Simulation summary

r2SCAN+rVV10 gives In-substituted wurtzite AlN (16.7% cation-site substitution) (+1% biaxially strained (0001) film, disorder represented by a single Al40In8N48 SQS, concerted polarization flip through the flat-layered hexagonal structure) (remark: not checked against measurements) an energy barrier to polarisation reversal, ΔE_b of 436.1 meV per formula unit, an end-point energy difference of the switching path (final minus initial) at fixed dopant arrangement of 0.2 meV per formula unit and a spontaneous polarization P_s (half the switched charge along c) of 125.9 μC/cm2.

DFT-LDA predicts that HfO2:(La,F) in the polar Pca2₁ phase, 6.25% cation-site La and 3.12% anion-site F (0 GPa, one Hf30La2O62F2 quasirandom supercell, spatially uniform +P to −P switching, cross-plane oxygen motion through Pbcm) (remark: not checked against measurements) has an energy barrier to polarisation reversal, ΔE_b of 164.7 meV per formula unit, an end-point energy difference of the switching path (final minus initial) at fixed dopant arrangement of 6.5 meV per formula unit and a spontaneous polarization P_s (half the switched charge along c) of 67.2 μC/cm2.

r2SCAN meta-GGA gives wurtzite AlN co-doped with Zn (8.33% of cation sites) and Ti (8.33% of cation sites) (cell relaxed to zero stress, single Al40Zn4Ti4N48 SQS, all units switched together via the layered hexagonal phase) (remark: not checked against measurements) an energy barrier to polarisation reversal, ΔE_b of 187.5 meV per formula unit, an end-point energy difference of the switching path (final minus initial) at fixed dopant arrangement of 3.8 meV per formula unit and a spontaneous polarization P_s (half the switched charge along c) of 130.4 μC/cm2.

r2SCAN meta-GGA gives polar orthorhombic (Pca21) HfO2 with Ba on 3.12% of the cation sites and compensating vacancies on 1.56% of the O sites ((111) film at 0% biaxial strain, one quasi-random Hf31BaO63 cell, uniform polarization reversal with oxygen crossing the cation planes, through Pbcm) (remark: not checked against measurements) an energy barrier to polarisation reversal, ΔE_b of 169.6 meV per formula unit, an end-point energy difference of the switching path (final minus initial) at fixed dopant arrangement of -0.1 meV per formula unit and a spontaneous polarization P_s (half the switched charge along c) of 66.3 μC/cm2.

r2SCAN+rVV10 gives Hf0.5Zr0.5O2:Ge (Pca2₁, Ge on 6.25% of cation sites) ((111) layer under equibiaxial strain of -1%, one Hf15Zr15Ge2O64 special quasi-random cell, domain-wall-free polarization reversal through the tetragonal phase) (remark: not checked against measurements; the tetragonal structure is distorted) an energy barrier to polarisation reversal, ΔE_b of 30.6 meV per formula unit, an end-point energy difference of the switching path (final minus initial) at fixed dopant arrangement of 4.6 meV per formula unit, a spontaneous polarization P_s (half the switched charge along c) of 46.9 μC/cm2 and a spontaneous polarization along the film normal of 27.7 μC/cm2.

HSE06 on r2SCAN+rVV10 geometries predicts that Hf0.5Zr0.5O2 (polar orthorhombic Pca2₁) doped with Dy on 6.25% of the cation sublattice and charge-balanced by vacancies on 1.56% of O sites (0 GPa, one Hf15Zr15Dy2O63 quasirandom supercell, spatially uniform +P to −P switching, cross-plane oxygen motion through Pbcm) (remark: not checked against measurements) has an energy barrier to polarisation reversal, ΔE_b of 174.6 meV per formula unit.

r2SCAN+rVV10 predicts that La/Ta co-substituted Pca2₁ HfO2 (La on 3.12% of cation sites, Ta on 3.12% of cation sites) (zero stress, single Hf30LaTaO64 SQS cell, homogeneous polarization switching with polar and spacer layers interchanged) (remark: not checked against measurements; another path to the same state is lower) has an energy barrier to polarisation reversal, ΔE_b of 79.0 meV per formula unit.

GGA-PBEsol gives Lu/Ta co-substituted Pca2₁ ZrO2 (Lu on 12.5% of cation sites, Ta on 12.5% of cation sites) (stress-free, single Zr24Lu4Ta4O64 special quasirandom structure, collective polarization reversal through the nonpolar tetragonal intermediate) (remark: not checked against measurements) an energy barrier to polarisation reversal, ΔE_b of 40.5 meV per formula unit, an end-point energy difference of the switching path (final minus initial) at fixed dopant arrangement of -0.8 meV per formula unit and a spontaneous polarization P_s (half the switched charge along c) of 54.1 μC/cm2.

GGA-PBEsol predicts that HfO2 (Pca2₁) (stress-free, lowest unconstrained path found for polarization reversal in 32 formula units) (remark: not checked against measurements) has an energy barrier to polarisation reversal, ΔE_b of 60.0 meV per formula unit.

HSE06 on r2SCAN+rVV10 geometries gives Hf0.5Zr0.5O2 (Pca2₁) ((001) epitaxial film, biaxial strain of -1%, alloy modelled by one Hf16Zr16O64 SQS, spatially uniform switching by oxygen transit through the metal planes, via Pbcm) (remark: not checked against measurements) an energy barrier to polarisation reversal, ΔE_b of 178.3 meV per formula unit.

GGA-PBEsol gives Sc-substituted wurtzite GaN (41.7% cation-site substitution) ((0001) thin film, +1% epitaxial strain, one Ga28Sc20N48 SQS supercell, lowest unconstrained path found for ferroelectric switching of 48 f.u.) (remark: not checked against measurements) an energy barrier to polarisation reversal, ΔE_b of 65.3 meV per formula unit.

GGA-PBEsol predicts that Gd/Ta co-substituted Pca2₁ ZrO2 (Gd on 6.25% of cation sites, Ta on 6.25% of cation sites) (0 GPa, one Zr28Gd2Ta2O64 quasirandom supercell, spatially uniform +P to −P switching, cross-plane oxygen motion through Pbcm) (remark: not checked against measurements) has an energy barrier to polarisation reversal, ΔE_b of 128.8 meV per formula unit, an end-point energy difference of the switching path (final minus initial) at fixed dopant arrangement of -0.2 meV per formula unit and a spontaneous polarization P_s (half the switched charge along c) of 66.4 μC/cm2.